Computed values

Crystal, Space group, Case, Functional, Remark, Calculated band gap [eV]
Sn3AsTe2, No. 139, -, DFT (r2SCAN), -, 0.00
CoLa2Ba, No. 166, "(11-20)-oriented surface, 8.1 Å thick film", DFT-PBEsol, -, 0.00
ZnHg2Te3, No. 119, -, DFT (r2SCAN), doubtful: the gap is so narrow that the bands may be crossed or inverted, 0.11
AgCuMg2K2Se4, No. 2, -, hybrid DFT (HSE06), -, 3.16
Ru2O5, C2/m, -, hybrid DFT (HSE06), -, 0.00
HfSeTe, No. 6, "sheet, 2 ML", HSE12s, doubtful, 0.35
RhTi2Si2, No. 127, "(100)-oriented surface, 12.2 Å thick film", DFT (LDA), -, 0.00
Al3PAs2, No. 36, "(010)-oriented surface, 10.3 Å thick film", DFT (LDA), -, 1.60